| compound | symmetry | case | functional | remark | result |
|---|---|---|---|---|---|
| inward diffusion of S at the ferromagnetic Co(0001) surface | - | 2.1 S atoms/nm², from its most stable site on the surface to that 2.15 to 4.3 Å deep | RPBE on rescaled rev-vdW-DF2 geometries | not checked against measurements; the saddle leads to a state with a displaced host atom | overall activation energy (no ZPE) 4.43 eV |
| β-Si3N4(0001) with 6.0 NH2 and 6.0 NH per nm² | - | band of the twist of NH2 bonded to Ru and Si (mixed with the rock of CH3 bonded to C; 2 modes per cell) at the reacting site after the step Ru(dmbd)(CO)3 → Ru(dmbd)(CO)2* + CO (dmbd = 2,3-dimethylbutadiene), 1.5 nm² cell | r2SCAN+rVV10 | not checked against measurements; the product may have lower forms | absolute IR intensity A per cell (E-field perpendicular to the surface) 16 km/mol |
| gaseous Pt(MeCp)(NH2)3 | - | - | PW6B95-D3(BJ)//ωB97X-D3(BJ) | a ground state's spin is unsure | singlet–triplet splitting E(T) − E(S) 24.5 kJ/mol |
| wurtzite AlN with Mg on 8.33% of the cation sites and Zr on 8.33% of the cation sites | - | (0001) film at +2% biaxial strain, one quasi-random Al40Mg4Zr4N48 cell, lowest unconstrained path found for polarization reversal in 48 formula units | r2SCAN+rVV10 | - | volume per cation site (TS) 22.39 Å^3; transition-state c/a ratio 1.523; computed energy gap (at the transition state) 2.62 eV |
| cubic Y2O3 | Ia-3, cubic | fluorine substituting for oxygen paired with calcium substituting for yttrium, charge -1, spin 1/2, on the Y site with 6 O at a mean 2.28 Å, about C1 symmetry, nucleus: O with 4 Y at 2.21 to 2.30 Å, 4.55 Å from the atom with the most spin | DD-PBE0 on HSE06 geometries | - | ¹⁷O A_iso -16.2 MHz; anisotropic part b of the ¹⁷O hyperfine interaction (A∥ = a_iso + 2b) -3.61 MHz; Voronoi spin population of the atom 0.068 electrons |
| gaseous TaCl2(OMe) | - | name: dichloro(methoxo)tantalum | G0W0@ωB97X-D3(BJ)//ωB97X-D3(BJ) | not checked against measurements; spin-contaminated | ionization energy of occupied level 13, counted from the highest, degenerate levels grouped 31.6 eV |
| bilayer of GaSe-type GaInS2 (S-In-Ga-S from the bottom) on SnS2 midway between AbC AccA and AbC BaaB stacking | - | sites labeled bottom to top, uppercase for anions and lowercase for cations, strained to the same lattice parameter | HSE06-D3(BJ) on r2SCAN+rVV10 geometries | not checked against measurements; sensitive to the layer spacing, which this method didn't relax | energy relative to AbC AccA stacking 24.90 meV per unit cell |
| Hf(cyclo[CCHCHCHCH])Cl adsorbed on Hf/N-terminated HfN(100) | - | - | r2SCAN+rVV10//rev-vdW-DF2 | the same calculation in rev-vdW-DF2 missed its lab check | E_form using solid Hf and CH4, HCl and H2 gases as references 2.27 eV |
| polar orthorhombic (Pca21) HfO2 with Be on 3.12% of the cation sites and compensating vacancies on 1.56% of the O sites | - | (111) film at 0% biaxial strain, one quasi-random Hf31BeO63 cell, uniform polarization reversal with the polar and spacer layers swapping roles | r²SCAN | not checked against measurements | reaction energy of polarization switching, E_final − E_initial, without dopant rearrangement -2.3 meV per formula unit; spontaneous polarization Ps (half the switched charge along c) 45.8 μC/cm2 |
| the reaction SiH3Cl* → SiH3* + Cl* on Si-terminated tetragonal MoSi2(112) precovered with 3.6 (Cp) per nm² | - | 1.65 nm² cell | r2SCAN+rVV10//rev-vdW-DF2 | not checked against measurements; the layer rearranges into a higher form than its reference, and a lower one may exist; the search may have missed a lower arrangement of the layer | ΔEr (each adsorbed species calculated separately) -0.50 eV |
| the reaction 5 Ti(CH3CH(CH3)O)4(g) + 6 Si2Cl6(g) → Ti5Si3(s) + 9 SiCl4(g) + 20 CH3C(CH3)O(g) + 10 H2(g) | - | - | r2SCAN+rVV10//rev-vdW-DF2 | this method missed its lab check, putting depositions too far uphill | reaction energy without zero-point or thermal corrections 31.66 eV; ΔG_rxn (200 °C, each gas at 1 bar) 7.77 eV; ΔG_rxn (300 °C, each gas at 1 bar) 3.57 eV; ΔG_rxn (400 °C, each gas at 1 bar) -0.61 eV |
| the gas-phase protolysis MoH(NH2)Cp2 + NH3 → Mo(NH2)2Cp2 + H2 | - | - | transition-state theory with Eckart tunneling on PBE0-D3(BJ)//ωB97X-D3(BJ) | the same calculation in ωB97M-V missed its lab check on rates | log10 of the high-pressure-limit rate constant (cm³ molecule⁻¹ s⁻¹) at 100 °C -38.1; log10 of the high-pressure-limit rate constant (cm³ molecule⁻¹ s⁻¹) at 200 °C -32.9; log10 of the high-pressure-limit rate constant (cm³ molecule⁻¹ s⁻¹) at 300 °C -29.5; log10 of the high-pressure-limit rate constant (cm³ molecule⁻¹ s⁻¹) at 400 °C -27.0 |
| amorphous Ga2O3 | - | defect-free, quenched sample 8 | r2SCAN ΔSCF | such values missed their lab check; a learned potential made the glass | shift in mean XPS binding energy difference (O 1s − Ga 2p), referenced to crystalline β-phase Ga2O3 -0.12 eV |
| unmodified GaN (10-10) surface | - | ordered monolayer of the sulfonic acid C12H26O3S (R-SO3H → RSO3* + H*, R = dodecyl, H* on a surface anion), packing density 3.04 molecules/nm², 1 per supercell | BEEF-vdW on rev-vdW-DF2 geometries | not checked against measurements | energy change per molecule on reaction of the gas with the uncoated surface (negative if energy is released) -4.37 eV |
| polar orthorhombic (Pca21) Hf0.5Zr0.5O2 with Sr on 3.12% of the cation sites and compensating vacancies on 1.56% of the O sites | - | (111) film at -2% biaxial strain, one quasi-random Zr16Hf15SrO63 cell, uniform polarization reversal through the tetragonal structure | HSE06 on r2SCAN+rVV10 geometries | not checked against measurements; the tetragonal structure is distorted | activation barrier for ferroelectric switching 46.2 meV per formula unit |
| additional cobalt atom in the amorphous Al2SiO5 matrix | - | q = +1 e, Fermi level in mid-gap, arithmetic mean over the global-minimum sites of the cells | r2SCAN+rVV10 on r2SCAN geometries | not checked against measurements; a learned potential made the glass | insertion energy relative to bulk Co 1.48 eV; solution energy with a gas-phase Co atom as reference -3.41 eV |